DFT results

Within DFT-LDA, HfThSi2O8 (I-4m2) is found to have a static εr of 12.7.
Within PET-OMat-S (machine-learned potential), the (11-20) surface of WSiC2 (P3m1) (6.2 Å film) is found to have a surface energy of 1.86 J/m^2.